fluorinated β-Ga2O3(010) with 11.6×10¹⁴ F/cm², ligand transfer F* + AlCl3 → Cl* + AlFCl2, which hands Cl to a top Ga atom (originally bonded to 3 F and 2 O), surface unit cell of 1.37 nm² | r2SCAN+rVV10 (remark: the surface is metastable, as it has a lower form) | bond distance of the new Cl–Ga bond in the final state: 2.35 angstrom